Calculated properties

| compound | symmetry | case | functional | refractive index at 589 nm with excitons | experimental value |
|---|---|---|---|---|---|
| rhombohedral AuAlS2 | R-3m | - | HSE06+BSE | 3.057 | - |
| calcium titanate-type magnesium aluminate | - | ε_[001] = -0.5%, uniaxial | G0W0+BSE | 1.764 | unstrained MgAl2O4 (spinel, Fd-3m): refractive index = 1.71 (at 589 nm, natural gemstone) |